{"compound": "β-Si3N4(0001) termination carrying 6.0 NH2 + 6.0 NH per nm²", "system": "C atom (in a molecule with no bond to the surface; bonded to 2 H, N and C; one of 4 alike) of intact adsorbed Zr(NEtMe)4, areal coverage of 0.67 per square nanometer", "method": "HSE06 ΔSCF on r²SCAN+rVV10 geometries", "remark": "not checked against measurements", "C 1s binding energy shift relative to the C bonded to 2 H, N and C in Zr(NEtMe)4 vapor [eV]": -0.59}
{"compound": "adsorbate-free W(110)", "system": "O atom (bonded to C and Si) of intact adsorbed Si(OEt)4, areal coverage of 0.88 per square nanometer", "method": "r²SCAN ΔSCF on r²SCAN+rVV10 geometries", "remark": "its lab check passed, but had no case like this; partly dissociated, with a bond stretched by over 18%; at best metastable, as a reacted form is lower; the hole is probably overscreened in this small cell", "O 1s BE (vs. EF, one-point calibration to experiment) [eV]": 532.28}
{"compound": "the reaction HCOOH* → HCO* + OH* on Rh(111) precovered with 9.9 F per nm²", "system": "1.01 nm² cell", "method": "rev-vdW-DF2", "remark": "this method missed its lab check on clean surfaces' barriers; the layer rearranges into a higher form than its reference, and a lower one may exist", "reaction barrier measured from the adsorbed reactant [eV]": 1.97, "reverse activation barrier from the separately adsorbed products [eV]": 0.86, "ETS − E(gas-phase reactant) [eV]": 0.53}
{"compound": "amorphous InGaZnO4", "system": "O atom (of a hydroxyl; neighbours In at 2.15 Å (which has 5 O), In at 2.20 Å (6 O); H at 0.983 Å; 0.98 Å from the defect) at an O vacancy holding two H (charge 0; as one H on metal and a hydroxyl; the missing O was bonded to 3 In; nearest metals In at 2.0 Å, In at 2.2 Å, In at 2.3 Å, Zn at 3.0 Å and In at 3.2 Å)", "method": "DFT (r2SCAN)", "remark": "such values missed their lab check; a learned potential made the glass; includes a lasting rearrangement of the glass; the sign means little, as η is near 1", "¹⁷O quadrupolar coupling constant C_Q [MHz]": 4.70, "asymmetry parameter of the nuclear quadrupole interaction": 0.99}
{"compound": "the gas-phase dissociation FeCpEt(CO)2 → FeCp(CO)2 + C2H5", "method": "B2GP-PLYP-D3(BJ)//ωB97X-D3(BJ)", "remark": "not checked against measurements; spin-contaminated", "0 K bond dissociation energy [eV]": 2.02}
{"compound": "a-InZnO (In:Zn = 1:2)", "system": "Zn atom (neighbours O at 1.90, 1.91 and 1.94 Å; nearest metal In at 2.97 Å; 1.89 Å from the defect) at an O vacancy with one H 2.0 Å away (charge 0; as H on metal; the missing O was bonded to 2 In and 2 Zn; the metals nearest to the vacant site are Zn at 1.9 Å, In at 2.0 Å, In at 2.2 Å, Zn at 3.0 Å and Zn at 3.3 Å)", "method": "DFT (r2SCAN)", "remark": "a learned potential made the glass; it may ionize in a larger cell; this form is never the stable one in HSE06", "atomic s spin population ρs in the PAW sphere [electrons]": 0.014, "p-electron spin moment of the atom within its PAW sphere [electrons]": 0.023, "nd↑ − nd↓ in the atom's PAW sphere [electrons]": 0.012}
{"compound": "amorphous In-Ga-Zn oxide (In:Ga:Zn = 2:3:1)", "system": "O atom (bonded to 2 In and 1 Ga at 1.82 to 2.23 Å), defect-free, quenched sample 7", "method": "DFT (r2SCAN)", "remark": "such values missed their lab check; a learned potential made the glass", "¹⁷O quadrupolar coupling constant C_Q [MHz]": -3.16, "asymmetry parameter of the nuclear quadrupole interaction": 0.42}
{"compound": "a 6-atom Mn cluster on Pt(111)", "system": "lowest heaped or upright form", "method": "r²SCAN+rVV10", "min. d(Mn–Mn), intracluster [Å]": 2.64, "shortest distance to a surface Pt atom [Å]": 2.48, "Q_Bader of the cluster [e]": 3.36, "net spin magnetisation of the cluster by Hirshfeld partitioning [Bohr magnetons]": 0.5, "adhesion energy relative to the free cluster frozen in its supported geometry (positive = bound) [eV]": 17.25}
{"compound": "gas-phase dissociative electron attachment e⁻ + SiF3(StBu) → SiF3 + StBu⁻", "method": "CCSD(T)//ωB97X-D3(BJ)", "remark": "not checked against measurements", "Eth (thermochemical, 0 K) [eV]": 2.02}
{"compound": "Cl diffusion along the Σ27 (115)[1-10] symmetric tilt grain boundary in fcc Cu", "method": "RPBE", "remark": "the same calculation in r2SCAN missed its lab check", "energy difference between substitutional Cl and the most stable state of Cl there [eV]": 0.00, "energy of substitutional Cl paired with an Cu-site vacancy, relative to the lowest-energy Cl state there [eV]": 0.22, "E(Cl interstitial or interstitialcy) − E(most stable Cl state there) [eV]": 0.56}
{"compound": "GeO2/Ge(110) interface with a nearby oxygen vacancy", "system": "interface 1, depth 4.4 Å into a-GeO2, 2 germanium neighbors", "method": "hybrid DFT (HSE06)", "remark": "one site in one model; one charge is only metastable; this method missed its lab check; includes rebonding", "mass-weighted structural difference between the equilibrium geometries in charge states +2 and 0 [amu^½ Å]": 22.7}
{"compound": "tungsten-doped GeO2 in the rutile (P42/mnm) structure (W on 6.25% of Ge sites, 2.2×10²¹ W atoms per cm³)", "system": "periodic array of neutral dopants, undoped r2SCAN lattice, site symmetry mmm, no SOC", "method": "TASK on r²SCAN geometries", "remark": "not checked against measurements; another form is close in energy, and other methods may prefer it; one dopant per cell can't show mixed charge states", "number of delocalized host-band carriers per dopant atom": 0.00}